First-principles data

crystal  symmetry  case  method  remark  calculated band gap [eV]  measured
CuPt-ordered In0.5Ga0.5As  -  -  r²SCAN+D3(BJ)  doubtful: the gap is so narrow that the bands may be crossed or inverted  0.1  In0.5Ga0.5As (alloy, F-43m): band gap = 0.81 eV
orthorhombic MnCo  Cmcm  -  DFT-PBEsol  -  0.0  -
monoclinic PbSeS  P2/m  1 + 1 superlattice  r²SCANh  -  1.0  -
tetragonal Sr2Pt6BC  P4mm  1 + 1 superlattice  DFT-HSE06  -  0.0  -
monoclinic AuSF  C2/m  -  r²SCAN+D3(BJ)-ATM  -  0.0  -
orthorhombic RuBC  Pmm2  1 + 1 superlattice  rVV10  -  0.0  -
monoclinic MgHfZr  P2/m  1 + 1 superlattice  HSE03  -  0.0  -
monoclinic ordered NbAs0.5P0.5  Cm  -  DFT-HSE06  -  0.0  -
rhombohedral Pb2CdHgS3Se  R3m  1 + 1 superlattice  MN12-SX  -  1.2  -
orthorhombic Pd2B  Pnnm  -  N12-SX  -  0.0  -
rhombohedral HgCdSTe  R3m  -  DFT-HSE06  -  0.0  -
monoclinic BaSrCd2Bi2H2  P2_1/m  2 + 2 superlattice  DFT-r2SCAN  -  0.4  -
cadmium(II) bromide  -  freestanding sheet, two layers, parallel, Br over a deeper Br  r²SCAN+D3(BJ)  -  3.7  -
tetragonal CsNaZn2P2  P4mm  -  DFT-r2SCAN  -  0.9  -
NbTaAl  P63/mmc  -  MN12-SX  -  0.0  -
trigonal Sr2MnZnO2S2  P3m1  -  N12-SX  -  2.4  -
trigonal ZnCd5S2Te4  P3m1  -  CAM-B3LYP  -  3.5  -
orthorhombic BeCd2SSe2  Imm2  -  evGW0@PBEsol  -  2.0  -
Na2SrSeS  P3m1  3 + 3 superlattice  rSCAN  -  3.0  -
monoclinic BaSrCaMgCd2Sb2As2  Cm  2 + 2 superlattice  HLE16  -  1.1  -
tetragonal MgAl2Se4  P-42m  -  DFT-HSE06  -  3.1  -
Ni3GaTe2  -  freestanding sheet, two layers, turned 180°, Te over Te  rVV10  -  0.0  -
orthorhombic ordered InBr0.5Cl0.5  Pmmn  2 + 2 superlattice  DFT-HSE06  -  1.6  -
orthorhombic Ta5V5Cu2  Pmmm  1 + 1 superlattice  DFT-PBEsol  -  0.0  -